First-principles data

| Formula | Symmetry | Case | Functional | Result |
|---|---|---|---|---|
| Ti3VO8 | Cmmm | -1.2% (100) biaxial strain | MACE-MPA-0 (machine-learned potential) | strain energy per atom 5.160 meV/atom; mean in-plane stress (negative in compression) -6.631 GPa |
| TiWO5 | Pm | -3.6% [001] uniaxial strain, lateral dimensions fixed | PET-MAD-S 1.6 (machine-learned potential) | strain energy per atom 7.512 meV/atom; uniaxial stress (+ tensile, − compressive) -6.407 GPa |
| ordered In0.8Ga0.2P0.2Sb0.8 | Cm | -2% (010) biaxial strain | DFT (r2SCAN) | strain energy per atom 8.118 meV/atom; mean in-plane stress (negative in compression) -2.069 GPa |
| AgNa4Cl5 | Immm | -4.5% biaxial strain in the (001) plane, other dimensions held | DFT (PBEsol) | strain energy per atom 23.66 meV/atom; mean in-plane stress (negative in compression) -4.067 GPa |
| Mg4CePtAg2 | R-3m | uniaxial [11-20] strain of -1.5% | PET-OMat-S (machine-learned potential) | strain energy per atom 0.775 meV/atom; uniaxial stress (+ tensile, − compressive) -0.720 GPa |
| ZrO2 | Pca21 | +1% biaxial strain in the (001) plane, other dimensions held | rigid-ion Morse (force field) | strain energy per atom 4.958 meV/atom; mean in-plane stress (negative in compression) 6.784 GPa |
| ordered Sn0.5Si0.5Se2 | C2 | -0.5% (001) biaxial strain | DFT (PBEsol) | strain energy per atom 0.238 meV/atom; mean in-plane stress (negative in compression) -0.225 GPa |
| HfZr3Mo2N6 | P-3m1 | -0.5% biaxial strain in the (11-20) plane | PET-MAD-S 1.6 (machine-learned potential) | strain energy per atom 1.016 meV/atom; mean in-plane stress (negative in compression) -2.694 GPa |
| Zr2PtNiSi4 | Pm | -1% (001) biaxial strain | PET-OMat-S (machine-learned potential) | strain energy per atom 2.120 meV/atom; mean in-plane stress (negative in compression) -2.253 GPa |
| Mg2In2O5 | P6_3/mmc | +1% (11-20) biaxial strain | DFT (PBE) | strain energy per atom 1.250 meV/atom; mean in-plane stress (negative in compression) 1.659 GPa |
| ordered In0.75Al0.25N | R3m | +1.6% (0001) biaxial strain, out-of-plane dimension fixed | CHGNet 0.3.0+D3(BJ) (machine-learned potential) | strain energy per atom 5.776 meV/atom; mean in-plane stress (negative in compression) 3.866 GPa |
| SnGe2SeTe2 | Imm2 | +1.2% (001) biaxial strain | MACE-MPA-0 (machine-learned potential) | strain energy per atom 1.888 meV/atom; mean in-plane stress (negative in compression) 0.879 GPa |
| SnGeSi4 | Imm2 | -0.75% biaxial strain in the (001) plane | DFT (LDA) | strain energy per atom 1.138 meV/atom; mean in-plane stress (negative in compression) -1.091 GPa |
| Sn2GeSe3 | P-3m1 | -2.25% (0001) biaxial strain, out-of-plane dimension fixed | MACE-MPA-0 (machine-learned potential) | strain energy per atom 9.265 meV/atom; mean in-plane stress (negative in compression) -2.672 GPa |
| SnSi5C6 | P3m1 | +4.5% uniaxial strain along [0001] | GFN1-xTB (tight binding) | strain energy per atom 27.56 meV/atom; uniaxial stress (+ tensile, − compressive) 16.55 GPa |
| TiTaSi2 | R-3m | +1% (0001) biaxial strain | MACE-MPA-0 (machine-learned potential) | strain energy per atom 1.627 meV/atom; mean in-plane stress (negative in compression) 1.587 GPa |